Computed values

- Br6 C1 Ga4 O1 in No. 160, at 1 GPa: HSE06+D3 volume 28 Å³ per atom